First-principles data

Task: estimate the r2SCAN result for V3W2Cr (space group Cmmm).
Answer: elastic tensor component C11 297 GPa, elastic tensor component C12 165 GPa, elastic tensor component C13 146 GPa, elastic tensor component C22 282 GPa, elastic tensor component C23 116 GPa and elastic tensor component C33 371 GPa